formula  symmetry  system  functional  result  experiment
iron monotelluride  Cmme  biaxially strained by -2.4% in the (001) plane  LDA  DOS near EF (about ±0.4 eV) 0.843 states/eV per atom; largest local magnetic moment (spin contribution) 1.744 μB  unstrained FeTe (P4/nmm): ordered moment = 2 μB (for Fe, approximate, slightly off-stoichiometric)
bcc metallic lithium  -  body-centred cubic before optimization  r²SCAN  DOS near EF (about ±0.4 eV) 0.443 states/eV per atom; Voigt–Reuss–Hill shear modulus 4.27 GPa; E_Hill 11.57 GPa; C11 14.24 GPa; C12 12.60 GPa; C44 10.65 GPa  shear modulus = 4.24 GPa (bcc, 298 K), Young's modulus = 11.7 GPa (bcc), C11 = 13.42 GPa (bcc, single crystal, 298 K), C12 = 11.44 GPa (bcc, single crystal, 298 K), C44 = 8.8 GPa (A2, single crystal, 298 K, adiabatic)
CrTaNbC3  Amm2  spins alternating (100) planes  RPBE  DOS near EF (about ±0.4 eV) 0.362 states/eV per atom; largest local magnetic moment (spin contribution) 1.906 μB  -
AlB2Sb3  P3m1  -  LDA  DOS near EF (about ±0.4 eV) 0.354 states/eV per atom  -
Pb₂Ge₂SSe₇  Cm  -  rev-vdW-DF2  DOS near EF (about ±0.4 eV) 0.340 states/eV per atom  -
ZrTi₂Mo₃N₆  P3m1  -  BLYP  DOS near EF (about ±0.4 eV) 0.543 states/eV per atom  -
HfZrN2  P4/nmm  -2.4% biaxial strain in the (110) plane  GGA-PBEsol  DOS near EF (about ±0.4 eV) 0.291 states/eV per atom; strain-induced change in total energy 30.18 meV per atom; average in-plane stress (tensile positive) -18.54 GPa  -
GeSnSe4  Imma  on the lattice of TiSnSe4  GGA-PBE  DOS near EF (about ±0.4 eV) 0.289 states/eV per atom  -
HfWO₄  Pmn2₁  biaxially strained by -1.2% in the (001) plane  GGA-PBE  DOS near EF (about ±0.4 eV) 0.329 states/eV per atom; strain-induced change in total energy 2.713 meV per atom; average in-plane stress (tensile positive) -3.071 GPa  -
PtCrO2  C2/m  -  GGA-PBEsol  DOS near EF (about ±0.4 eV) 0.198 states/eV per atom; largest local magnetic moment (spin contribution) 2.652 μB  -
Ta₂WC₃  C2/m  -  GGA-PBE  DOS near EF (about ±0.4 eV) 0.358 states/eV per atom  -
Ta3VSe10  Cm  +1% biaxial strain in the (001) plane  GGA-PBE  DOS near EF (about ±0.4 eV) 0.536 states/eV per atom; strain-induced change in total energy 1.236 meV per atom; average in-plane stress (tensile positive) 0.675 GPa  -